First-principles data

Within r²SCAN+rVV10, Ga4Si9P10Te3 (Pm-3) is found to have a net spin moment of 0.0 μB/atom.
The H_i defect in Ru3IrTe8 (Pnma, no. 62) was studied in r²SCAN, where its binding energy of an extra hydrogen atom to the host lattice equals -0.57 eV, its relaxation volume of one H interstitial equals 4.7 Å³ and its change in total cell magnetisation on addition of one hydrogen atom equals 0.00 Bohr magnetons.
Ca2InNb3O10 (P21/m) was studied in r²SCAN, where its theoretical electronic band gap equals 1.1 eV.
Within the study of a defect (r²SCAN, against HSE06's band edges), Be on B's site in B3As2P (Cmc21) is found to have a ΔH_f of the defect at E_F = E_VBM + E_g/2 in its most favorable growth limit of 0.46 eV.